First-principles data

crystal, system, functional, remark, isotropic hyperfine constant a_iso of ¹³⁹La [MHz], ¹³⁹La dipolar hyperfine term A_dip (A∥ = A_iso + 2A_dip) [MHz]
hexagonal lanthana, "Y_La-Y_La associate, charge +1, spin 1/2, about Cs symmetry, nucleus: La with 7 O at 2.35 to 2.74 Å, 4.76 Å from the atom with the most spin", DD-PBE0 on HSE06 geometries, the isotropic part lacks core polarization, 8.86, 4.73